Calculations on C7H12O6 in P21 with r2SCAN+rVV10 shifted to the HSE06 gap yield a RI at 589 nm (vibration direction 13° from a) of 1.54, a n (E ∥ b, λ = 589 nm) of 1.60 and a refractive index at 589 nm at 21° to the c axis of 1.60.

Calculations on Al2Si2O5(OH)4 in Cc with r2SCAN+rVV10 yield a ⟨V_Bader⟩(Al) of 3.2 Å³, a ⟨V_Bader⟩(H) of 2.4 Å³, a ⟨V_Bader⟩(Si) of 2.7 Å³ and a ⟨V_Bader⟩(O) of 15.5 Å³.

Calculations on La2I5Cl in Pm with r2SCAN+rVV10 shifted to the HSE06 gap yield a refractive index n for 589 nm light polarised nearly normal to the b–c plane of 2.26, a refractive index at 589 nm at 3° to the c axis of 2.33 and a n (E ∥ b, λ = 589 nm) of 2.35.

With r2SCAN+rVV10, we obtain for Ag2GaSnTe4 in Fmm2 an unscreened Drude ħω_p of 2.42 eV, a smallest eigenvalue of the unscreened plasma frequency tensor of 0.77 eV, a lowest plasmon energy of 13.59 eV, an interband threshold energy Eib of 0.63 eV, a total solar absorptance of an opaque surface of 68 % and a VLT (10 nm film) of 60 %.

Calculations on Ca2Ir2ZnAl in Ibam with r2SCAN meta-GGA yield an Im ε_inter at ħω = 3 eV of 13 and an Im ε_inter at ħω = 5 eV of 4.5.

With r2SCAN meta-GGA, we obtain for MgZnGeO4 in P4122 an absolute value of the nuclear quadrupole coupling constant of zinc of 9.13 MHz, a highest Zn NQR frequency of 2.74 MHz, a germanium electric field gradient (Vzz) of 0.26 ×10²¹ V/m², an asymmetry parameter η of the Ge EFG tensor of 0.98, an absolute value of the nuclear quadrupole coupling constant of germanium of 1.22 MHz and a highest Ge NQR frequency of 0.187 MHz.

With r2SCAN meta-GGA, we obtain for PdIn2 in I4/mcm an enthalpy of formation of -0.44 eV per atom.

With r2SCAN + spin-orbit coupling, we obtain for Sr2ZnO2Br2 in I4/mmm a r2SCAN band gap with spin-orbit coupling of 2.26 eV.

With r2SCAN+rVV10 shifted to the HSE06 gap, we obtain for KHgI in P4/nmm a n⊥c (λ = 589 nm) of 2.67 and an index of refraction for c-polarized light (589 nm) of 2.32.

Calculations on C18H14F4N2O2 in P-1 with r2SCAN+rVV10 yield an oxygen electric field gradient (Vzz) of 15.7 ×10²¹ V/m², an asymmetry parameter η of the O EFG tensor of 0.53, an absolute value of the nuclear quadrupole coupling constant of oxygen of 9.74 MHz, a highest O NQR frequency of 2.79 MHz, a nitrogen electric field gradient (Vzz) of -7.87 ×10²¹ V/m² and an asymmetry parameter η of the N EFG tensor of 0.19.

Calculations on Sc3Cu4 in I4/mmm with r2SCAN meta-GGA yield a plasma frequency of 3.46 eV, an rms Fermi velocity ⟨v_F²⟩^(1/2) of 4.03 ×10⁵ m/s, a product of resistivity and mean free path of 18.3 ×10⁻¹⁶ Ω m², a minimum plasma energy ħω_p of 1.96 eV, a maximum plasma frequency of 4.00 eV and a ρ0λ along the best axis of 14.0 ×10⁻¹⁶ Ω m².

Calculations on Y3AgAu in Cmcm with r2SCAN meta-GGA yield a silver electric field gradient (Vzz) of -2.53 ×10²¹ V/m² and an asymmetry parameter η of the Ag EFG tensor of 0.07.

With r2SCAN meta-GGA, we obtain for Sc2Ru3Ga in R-3m a hyperbolic spectral bandwidth Δ(ħω) of 0.00 eV and an average interband dielectric loss factor ε″ over the 800–2500 nm band of 55.

Calculations on SnSbF5 in Pbcm with r2SCAN+rVV10 yield a compression modulus of 27 GPa.

Calculations on C12H7LaN2O7 in Cc with r2SCAN+rVV10 yield a calculated min. direct gap of 2.35 eV.

Calculations on Ti10C9 in C2/c with r2SCAN meta-GGA yield a 3d orbital population per Ti atom (occupied states) of 2.7, a 2p orbital population per C atom (occupied states) of 3.4 and an occupied C 2p band center relative to the Fermi level of -3.14 eV.